Calculated properties

Hf₄C₃S (space group P6₃/mmc, no. 194) by r2SCAN+SOC => near-Fermi-level density of states (DOS, window half-width ≈ 0.4 eV) 0.265 states/eV per atom
Sn₆Rh₄La (space group I4̄2m, no. 121) by GGA-PBEsol => near-Fermi-level density of states (DOS, window half-width ≈ 0.4 eV) 0.460 states/eV per atom, shear modulus (VRH average) 54.71 GPa, isotropic Young's modulus in the Voigt–Reuss–Hill (VRH) scheme 142.5 GPa, elastic modulus C11 208.8 GPa, elastic modulus C12 66.00 GPa, elastic modulus C13 76.73 GPa
hexagonal close-packed aluminium, substitutional Ge, 2.08% Ge-doped by optB88-vdW => near-Fermi-level density of states (DOS, window half-width ≈ 0.4 eV) 0.439 states/eV per atom
Ge₇C (space group P4̄3m, no. 215), neutral Ge-site vacancy (next to 4 Ge), supercell size: 32 atoms by GGA-PBEsol => near-Fermi-level density of states (DOS, window half-width ≈ 0.4 eV) 0.287 states/eV per atom